Computed values

Q: What does r2SCAN+D3(BJ)-ATM give for Sb substituting for Zr in La2Zr2O7 in Fd-3m (1 in 8)?
A: The total spin magnetic moment of the cell is 1 μ_B and the maximum spin magnetic moment on a single atom is 0.207 μ_B.

Q: What does r2SCAN+D3(BJ)-ATM give for the neutral titanium self-interstitial in Ba2TiSnO6 in Fm-3m (40 atoms per supercell)?
A: The total spin magnetic moment of the cell is 2 μ_B and the maximum spin magnetic moment on a single atom is 0.777 μ_B.

Task: estimate the GGA-PBEsol result for phosphorus on the oxygen site (site 1 of 3) in WAlO4 in C2/m (with 6.25% phosphorus) (remark: doubtful).
Answer: total spin magnetic moment of the cell 0.500 μ_B and maximum spin magnetic moment on a single atom 0.087 μ_B

Q: What does GGA-PBEsol give for a neutral bromine vacancy (site 2 of 2) in ordered Cs0.5Na0.5PbBr3 in R3 (30 atoms per supercell)?
A: The total spin magnetic moment of the cell is 1 μ_B and the maximum spin magnetic moment on a single atom is 0.255 μ_B.

Task: estimate the r²SCAN result for nickel on the aluminum site (site 1 of 2) in ordered Ga0.75Al0.25P in P3m1 (substituted fraction x = 1/6) (remark: doubtful: the moment doesn't fit the electron count, so bands are partly filled on this k-mesh).
Answer: total spin magnetic moment of the cell 2.75 μ_B and maximum spin magnetic moment on a single atom 1.260 μ_B

Task: estimate the SOGGA result for zinc on the gallium site in BiGaO3 in P2_1/c (substituted fraction x = 1/8).
Answer: total spin magnetic moment of the cell 1 μ_B and maximum spin magnetic moment on a single atom 0.169 μ_B

Task: estimate the r²SCAN result for fluorine on the oxygen site (site 1 of 4) in MgHfTi2O7 in C2 (substituted fraction x = 1/21).
Answer: total spin magnetic moment of the cell 1 μ_B and maximum spin magnetic moment on a single atom 0.477 μ_B

Task: estimate the GGA-PBEsol result for a neutral copper-on-vanadium antisite defect in VCu5Al2 in Pmmm (32 atoms per supercell) (remark: doubtful).
Answer: total spin magnetic moment of the cell 1.633 μ_B

Q: What does TASK give for nitrogen on the oxygen site in KAlC2O6 in R-3 (with 4.17% nitrogen)?
A: The total spin magnetic moment of the cell is 1.001 μ_B and the maximum spin magnetic moment on a single atom is 0.656 μ_B.

Q: What does optPBE-vdW give for antimony on the selenium site (site 7 of 7) in ordered Cd0.5Zn0.5Se0.875Te0.125 in P3m1 (with 14.3% antimony) (remark: doubtful)?
A: The total spin magnetic moment of the cell is 0.102 μ_B and the maximum spin magnetic moment on a single atom is 0.037 μ_B.

Task: estimate the GGA-PBEsol result for a neutral Al vacancy (site 2 of 3) in GaAl3N4 in Cc (32-atom cell) (remark: doubtful: the cell isn't fully relaxed).
Answer: total spin magnetic moment of the cell 1 μ_B and maximum spin magnetic moment on a single atom 0.491 μ_B

Task: estimate the r²SCAN result for vanadium on the mercury site in stannite Cu2HgSnTe4 (substituted fraction x = 1/4) (remark: doubtful: the moment doesn't fit the electron count, so bands are partly filled on this k-mesh).
Answer: total spin magnetic moment of the cell 2.65 μ_B and maximum spin magnetic moment on a single atom 2.472 μ_B

Q: What does optB88-vdW give for Ba substituting for Ti in tetragonal SrTiO3 in I4/mcm (1 in 8)?
A: The total spin magnetic moment of the cell is 1.997 μ_B and the maximum spin magnetic moment on a single atom is 0.269 μ_B.

Q: What does GGA-PBEsol give for sodium on the tantalum site in M'-YTaO4 (with 12.5% sodium)?
A: The total spin magnetic moment of the cell is 4 μ_B and the maximum spin magnetic moment on a single atom is 0.749 μ_B.

Task: estimate the r2SCAN+rVV10 result for gallium on the lead site in pyrite-type PbO2 (substituted fraction x = 1/8).
Answer: total spin magnetic moment of the cell 1.031 μ_B and maximum spin magnetic moment on a single atom 0.143 μ_B

Q: What does GGA-PBEsol give for phosphorus on the oxygen site in CaO in P6_3/mmc (substituted fraction x = 1/16)?
A: The total spin magnetic moment of the cell is 1 μ_B and the maximum spin magnetic moment on a single atom is 0.512 μ_B.